DFT results

Calculations on the O atom (of those within 4 Å) whose 1s level changes most at an O vacancy (charge +2) in amorphous Ga-Zn oxide (Ga:Zn = 2:1) with r2SCAN with half a core hole (remark: such values missed their lab check; a learned potential made the glass; some sites include a lasting rearrangement of the glass) yield a site-averaged O K-edge XANES onset energy (34 sites, 0.25 Mb cross-section criterion, 1 eV broadening, energy scale aligned with the measured ZnO peak) of 532.63 eV, a minimum O K-edge absorption onset over 34 sites (cross-section threshold 0.25 Mb, 1 eV broadening, calibrated to the measured ZnO peak) of 531.65 eV, an upper end of the range of oxygen K-edge onsets across 34 sites (defined at 0.25 Mb, 1 eV spectral broadening, energy axis calibrated with the measured ZnO peak) of 533.32 eV, a variability (1 SD) of the O K-edge absorption threshold across 34 sites of 0.37 eV, a ⟨E_onset⟩ of O K-edge XAS over the 14 sites bound to 2 Ga and 1 Zn (σ = 0.25 Mb, 1 eV smearing, energy scale set by the measured ZnO peak) of 532.61 eV and a ⟨E_onset⟩ of O K-edge XAS over the 3 sites bound to 2 Ga and 2 Zn (σ = 0.25 Mb, 1 eV smearing, energy scale set by the measured ZnO peak) of 532.95 eV.
Calculations on an O atom (of a hydroxyl; neighbours Zn at 1.99 Å (which has 4 O), Zn at 2.00 Å (5 O), Zn at 2.07 Å (5 O); H at 1.008 Å; 1.01 Å from the defect) at interstitial H (charge +1; as a hydroxyl; nearest metals Zn at 2.4 Å, Zn at 2.5 Å, Zn at 2.5 Å, Zn at 2.6 Å and Zn at 2.8 Å) in amorphous Ga-Zn-O with Ga:Zn = 1:5 (1 eV broadening, energy scale calibrated to ZnO's measured peak) with r2SCAN with a full core hole (remark: such values missed their lab check; a learned potential made the glass; includes a lasting rearrangement of the glass) yield a rising-edge energy at 0.25 Mb in the O K-edge absorption spectrum of 533.73 eV, a centre of gravity of the oxygen K-edge X-ray absorption spectrum over 528–548 eV of 540.04 eV, a 1st peak energy in O K-XANES (of 2 peaks) of 535.8 eV and an O K-edge absorption peak energy (2nd of 2 peaks) of 539.1 eV.
Calculations on an O atom (neighbours Ga at 1.83 Å (which has 4 O), Ga at 1.83 Å (4 O), Zn at 1.90 Å (4 O)) in In-Ga-Zn oxide (amorphous, 1:4:1 metal atomic ratio) (defect-free, quenched sample 1, 1 eV broadening, energy scale calibrated to ZnO's measured peak) with r2SCAN with a full core hole (remark: such values missed their lab check; a learned potential made the glass) yield a rising-edge energy at 0.25 Mb in the O K-edge absorption spectrum of 533.22 eV, a centre of gravity of the oxygen K-edge X-ray absorption spectrum over 528–548 eV of 538.70 eV, a 1st peak energy in O K-XANES (of 2 peaks) of 535.4 eV and an O K-edge absorption peak energy (2nd of 2 peaks) of 537.7 eV.
With r2SCAN with a full core hole, we obtain for an O atom (neighbours Ga at 1.85 Å (which has 4 O), Ga at 1.88 Å (4 O), In at 2.20 Å (6 O)) in low-density non-crystalline InGaZnO4 (mass density 4.75 g/cm³) (defect-free, quenched sample 6, 1 eV broadening, energy scale calibrated to ZnO's measured peak) (remark: such values missed their lab check; a learned potential made the glass) a rising-edge energy at 0.25 Mb in the O K-edge absorption spectrum of 532.30 eV, a centre of gravity of the oxygen K-edge X-ray absorption spectrum over 528–548 eV of 538.44 eV, a 1st peak energy in O K-XANES (of 2 peaks) of 535.5 eV and an O K-edge absorption peak energy (2nd of 2 peaks) of 539.3 eV.
Calculations on an O atom (neighbours Ga at 1.87 Å (which has 5 O), Ga at 1.88 Å (4 O), Ga at 1.96 Å (4 O); 2.87 Å from the defect) at an O vacancy (charge +2; the missing O was bonded to 2 In and 2 Ga; nearest metals Ga at 2.0 Å, In at 2.4 Å, In at 3.0 Å, Ga at 3.1 Å and In at 3.3 Å) in amorphous In-Ga-O with In:Ga = 1:5 (1 eV broadening, energy scale calibrated to ZnO's measured peak) with r2SCAN with a full core hole (remark: such values missed their lab check; a learned potential made the glass; includes a lasting rearrangement of the glass) yield a rising-edge energy at 0.25 Mb in the O K-edge absorption spectrum of 532.41 eV, a centre of gravity of the oxygen K-edge X-ray absorption spectrum over 528–548 eV of 538.77 eV, a 1st peak energy in O K-XANES (of 3 peaks) of 534.1 eV, an O K-edge absorption peak energy (2nd of 3 peaks) of 536.8 eV and an E_peak (O K-edge absorption, peak 3 of 3) of 538.3 eV.
With r2SCAN with half a core hole, we obtain for an O atom (neighbours Ga at 1.81 Å (which has 4 O), Ga at 1.90 Å (3 O), Zn at 1.96 Å (4 O); 3.1 Å from the defect) at an O vacancy (charge 0; the missing O was bonded to 3 Ga; nearest metals Ga at 1.5 Å, Ga at 1.5 Å, Ga at 2.4 Å, Ga at 2.9 Å and Ga at 3.3 Å) in amorphous Ga-Zn oxide (Ga:Zn = 5:1) (1 eV broadening, energy scale calibrated to ZnO's measured peak) (remark: such values missed their lab check; a learned potential made the glass) a rising-edge energy at 0.25 Mb in the O K-edge absorption spectrum of 532.45 eV, a centre of gravity of the oxygen K-edge X-ray absorption spectrum over 528–548 eV of 539.11 eV, a 1st peak energy in O K-XANES (of 3 peaks) of 535.5 eV, an O K-edge absorption peak energy (2nd of 3 peaks) of 538.9 eV and an E_peak (O K-edge absorption, peak 3 of 3) of 546.9 eV.
Calculations on an O atom (neighbours Ga at 1.85 Å (which has 4 O), In at 2.03 Å (4 O), In at 2.18 Å (5 O); 2.21 Å from the defect) at an O vacancy (charge +2; the missing O was bonded to 3 In and 1 Ga; nearest metals In at 2.2 Å, In at 2.3 Å, In at 2.5 Å, Ga at 2.6 Å and Ga at 3.1 Å) in In-Ga-Zn oxide (amorphous, 2:1:3 metal atomic ratio) (1 eV broadening, energy scale calibrated to ZnO's measured peak) with r2SCAN with a full core hole (remark: such values missed their lab check; a learned potential made the glass) yield a rising-edge energy at 0.25 Mb in the O K-edge absorption spectrum of 531.32 eV, a centre of gravity of the oxygen K-edge X-ray absorption spectrum over 528–548 eV of 538.59 eV, a 1st peak energy in O K-XANES (of 4 peaks) of 533.3 eV, an O K-edge absorption peak energy (2nd of 4 peaks) of 534.8 eV, an E_peak (O K-edge absorption, peak 3 of 4) of 537.4 eV and an O K-edge XAS peak position (4th of 4 peaks) of 543.7 eV.
Calculations on an O atom (neighbours In at 2.07 Å (which has 5 O), In at 2.07 Å (5 O), In at 2.09 Å (6 O)) in amorphous In-Ga-O with In:Ga = 2:1 (defect-free, quenched sample 6, 1 eV broadening, energy scale calibrated to ZnO's measured peak) with r2SCAN with half a core hole (remark: such values missed their lab check; a learned potential made the glass) yield a rising-edge energy at 0.25 Mb in the O K-edge absorption spectrum of 531.38 eV, a centre of gravity of the oxygen K-edge X-ray absorption spectrum over 528–548 eV of 538.62 eV, a 1st peak energy in O K-XANES (of 4 peaks) of 533.2 eV, an O K-edge absorption peak energy (2nd of 4 peaks) of 538.1 eV, an E_peak (O K-edge absorption, peak 3 of 4) of 543.4 eV and an O K-edge XAS peak position (4th of 4 peaks) of 546.6 eV.
Calculations on a hydroxyl's O at interstitial H (charge +1) in In-Ga-Zn oxide (amorphous, 5:1:6 metal atomic ratio) with r2SCAN with half a core hole (remark: such values missed their lab check; a learned potential made the glass; some sites aren't minima in HSE06; some sites include a lasting rearrangement of the glass) yield a site-averaged O K-edge XANES onset energy (30 sites, 0.25 Mb cross-section criterion, 1 eV broadening, energy scale aligned with the measured ZnO peak) of 533.30 eV, a minimum O K-edge absorption onset over 30 sites (cross-section threshold 0.25 Mb, 1 eV broadening, calibrated to the measured ZnO peak) of 532.36 eV, an upper end of the range of oxygen K-edge onsets across 30 sites (defined at 0.25 Mb, 1 eV spectral broadening, energy axis calibrated with the measured ZnO peak) of 534.36 eV, a variability (1 SD) of the O K-edge absorption threshold across 30 sites of 0.48 eV, a ⟨E_onset⟩ of O K-edge XAS over the 11 sites bound to 2 In and 1 Zn (σ = 0.25 Mb, 1 eV smearing, energy scale set by the measured ZnO peak) of 533.23 eV and a mean O K-edge absorption onset over the 7 sites bonded to 3 In (cross-section threshold 0.25 Mb, 1 eV broadening, calibrated to the measured ZnO peak) of 533.20 eV.
With r2SCAN with a full core hole, we obtain for an O atom (of a hydroxyl; neighbours Ga at 1.95 Å (which has 5 O), Ga at 2.06 Å (5 O), In at 2.39 Å (6 O); H at 0.973 Å; 0.97 Å from the defect) at interstitial H (charge +1; as a hydroxyl; nearest metals Ga at 2.3 Å, Ga at 2.4 Å, In at 2.8 Å, Ga at 3.0 Å and Ga at 3.0 Å) in amorphous In-Ga oxide (In:Ga = 1:2) (1 eV broadening, energy scale calibrated to ZnO's measured peak) (remark: such values missed their lab check; a learned potential made the glass) a rising-edge energy at 0.25 Mb in the O K-edge absorption spectrum of 534.15 eV, a centre of gravity of the oxygen K-edge X-ray absorption spectrum over 528–548 eV of 539.55 eV, a 1st peak energy in O K-XANES (of 2 peaks) of 536.3 eV and an O K-edge absorption peak energy (2nd of 2 peaks) of 540.7 eV.
With LAK with a full core hole on r2SCAN geometries, we obtain for an O atom (neighbours Ga at 1.81 Å (which has 4 O), Zn at 1.90 Å (4 O), Zn at 1.95 Å (5 O)) in amorphous Ga-Zn-O with Ga:Zn = 1:2 (defect-free, quenched sample 2, 1 eV broadening, energy scale calibrated to ZnO's measured peak) (remark: such values missed their lab check; a learned potential made the glass) a rising-edge energy at 0.25 Mb in the O K-edge absorption spectrum of 532.21 eV, a centre of gravity of the oxygen K-edge X-ray absorption spectrum over 528–548 eV of 538.50 eV and an O K-edge XAS peak position (only peak) of 534.5 eV.